Calculations on intermetallic HfTaMo<sub>2</sub> in P4/mmm, No. 123 with r²SCAN yield a formation enthalpy of -0.07 eV per atom. With r²SCAN, we obtain for intermetallic TiW<sub>4</sub> in R-3m, No. 166 a mean atomic volume of 15.8 Å3/atom. Calculations on lanthanum nickel platinum silicide (La<sub>4</sub>Ni<sub>3</sub>PtSi<sub>4</sub>) in C2, No. 5 with MACE-MPA-0 (machine-learned potential) yield a speed of sound (shear waves, polycrystal) of 2.113 km/s and a Debye characteristic temperature from elastic data of 255.6 K. With HSE, we obtain for tin platinum selenide (SnPtSe<sub>4</sub>) in Imma, No. 74 a calculated direct band gap of 1.067 eV.